Simulation summary

At the optB88-vdW//r2SCAN+rVV10 level, a full inhibitor layer of butyltrihydroxysilane (bound by Si(nBu)(OH)3 + OH* → SiC4H11O3* + H2O) on amorphous Al2O3 with 7.2×10¹⁴ OH/cm² (A = 1.11 nm², θ = 3.6 molecules nm⁻²) (remark: r2SCAN+rVV10 missed its lab check on layers' densities and losses; one patch of a glass that a learned potential made; sensitive to the site; the slab has a lower form) shows a total reaction energy of the layer divided by its number of molecules of -1.25 eV and an energy change on re-adsorption of the most loosely bound inhibitor molecule of -1.47 eV.
At the r2SCAN+rVV10 level, a full inhibitor layer of ethanol (bound by EtOH → C2H5O* + H*) on bare C54-TiSi2(001) (1.57 nm² cell, 5.1 molecules per nm²) (remark: this method missed its lab check on layers' densities and losses; the slab has a lower form) shows a total reaction energy of the layer divided by its number of molecules of -1.83 eV and an energy change on re-adsorption of the most loosely bound inhibitor molecule of -1.07 eV.
According to optB88-vdW//r2SCAN+rVV10, a full inhibitor layer of butyl(dimethylamino)dimethylsilane (bound by SiMe2(nBu)(NMe2) + H* → SiC6H15* + C2H7N) on amorphous SiO2 with 4.1×10¹⁴ OH/cm² (A = 1.45 nm², θ = 2.1 molecules nm⁻²) (remark: r2SCAN+rVV10 missed its lab check on layers' densities and losses; one patch of a glass that a learned potential made; the slab has a lower form) has a total reaction energy of the layer divided by its number of molecules of -1.41 eV and an energy change on re-adsorption of the most loosely bound inhibitor molecule of -1.56 eV.
According to rev-vdW-DF2//r2SCAN+rVV10, a full inhibitor layer of butylamine (bound by BuNH2 → C4H10N* + ½ H2) on clean molybdenum (110) surface (A = 1.54 nm², θ = 5.9 molecules nm⁻²) (remark: r2SCAN+rVV10 missed its lab check on layers' densities and losses) has a total reaction energy of the layer divided by its number of molecules of -1.46 eV and an energy change on re-adsorption of the most loosely bound inhibitor molecule of -1.16 eV.
According to rev-vdW-DF2//r2SCAN+rVV10, a full inhibitor layer of butyl(dimethylamino)dimethylsilane (bound by SiMe2(nBu)(NMe2) → SiC8H20N* + ½ H2) on clean tungsten (110) surface (A = 1.48 nm², θ = 2.0 molecules nm⁻²) (remark: r2SCAN+rVV10 missed its lab check on layers' densities and losses) has a total reaction energy of the layer divided by its number of molecules of -1.25 eV and an energy change on re-adsorption of the most loosely bound inhibitor molecule of -0.73 eV.
According to ωB97M-V//r2SCAN+rVV10, a full inhibitor layer of (3-aminopropyl)triethoxysilane (bound by APTES → SiC9H22NO3* + H*, opening a bond of the surface) on NH2/NH-terminated amorphous Si3N4 (4.3 NH2/nm², 4.3 NH/nm²) (A = 1.16 nm², θ = 1.7 molecules nm⁻²) (remark: r2SCAN+rVV10 missed its lab check on layers' densities and losses; one patch of a glass that a learned potential made; sensitive to the site; the slab has a lower form; this layer may not form) has a total reaction energy of the layer divided by its number of molecules of -1.80 eV and an energy change on re-adsorption of the most loosely bound inhibitor molecule of -2.15 eV.
According to HSE06-D3(BJ)//r2SCAN+rVV10, a full inhibitor layer of (dimethylamino)trimethylsilane (bound by SiMe3(NMe2) + H* → SiC3H9* + C2H7N) on amorphous Ta2O5 with 4.7×10¹⁴ OH/cm² (A = 1.27 nm², θ = 3.9 molecules nm⁻²) (remark: r2SCAN+rVV10 missed its lab check on layers' densities and losses; one patch of a glass that a learned potential made; the slab has a lower form) has a total reaction energy of the layer divided by its number of molecules of -1.15 eV and an energy change on re-adsorption of the most loosely bound inhibitor molecule of -0.81 eV.
At the r2SCAN+rVV10 level, a full inhibitor layer of butanal (bound by butanal → C4H7O* + ½ H2) on bare Pt(111) (1.67 nm² cell, 5.4 molecules per nm²) (remark: this method missed its lab check on layers' densities and losses) shows a total reaction energy of the layer divided by its number of molecules of -1.27 eV and an energy change on re-adsorption of the most loosely bound inhibitor molecule of -0.96 eV.